crystal	system	method	remark	energy relative to the wurtzite phase [meV per formula unit]
rock-salt Ga0.75Sc0.25N doped with 16.7 at.% In (cation basis)	stress-free, one quasi-random Ga28Sc12In8N48 cell	PBEsol	the same calculation in r2SCAN+rVV10 missed its lab check	405.0
Sc:AlN (layered hexagonal, held planar, 50 cat.% Sc, full dopant columns along [0001])	stress-free, Al24Sc24N48 cell	LDA	not checked against measurements	8.4